Calculated properties

A vacancy–silicon defect pair (VIn–SiGa) in monoclinic GaInO4Zn (space group P2/m) (Ga and Zn ordered in rows, charge -2, C1 symmetry) was studied in DFT-r2SCAN, where its mean Si–O distance (defect Si to 4 O neighbours) equals 1.653 Å and its net integrated spin magnetization equals 0 Bohr magnetons.

Within HSE06 at r²SCAN's lattice, a vacancy–silicon defect pair (VY–SiY) in cubic O3Y2 (space group Ia-3) (charge -2, C1 symmetry) is found to have a mean Si–O distance (defect Si to 4 O neighbours) of 1.675 Å.